When the gas-phase reaction ReF6 + NH3 → ReF5(NH2) + HF is calculated with transition-state theory on PBE0-D3(BJ) (remark: not checked against measurements; spin-orbit coupling is treated only roughly; the barrier from the reactants' complex may be much higher), the log10(k′/s⁻¹), with k′ the pseudo-first-order rate constant at 100 Pa co-reactant and 200 °C is -4.8, the log10(k′/s⁻¹), with k′ the pseudo-first-order rate constant at 100 Pa co-reactant and 300 °C is -3.5 and the log10(k′/s⁻¹), with k′ the pseudo-first-order rate constant at 100 Pa co-reactant and 400 °C is -2.7. We ran HSE06-D3(BJ)//r²SCAN+rVV10 on bis(ethylcyclopentadienyl)ruthenium adsorbed on a full inhibitor layer of tris(dimethylamino)(methyl)silane (bound by SiMe(NMe2)3 + H* → SiC5H15N2* + C2H7N; 0.7 per nm²) on methylated a-SiO2 slab modeling SiOCH, bearing 2.8 Si-CH3 groups and 1.4 OH groups per nm² (supercell area of 1.45 nm²) (remark: not checked against measurements; one patch of a glass that a learned potential made; the slab may have a lower form) and found that its molecular adsorption energy (negative if bound) is -0.79 eV.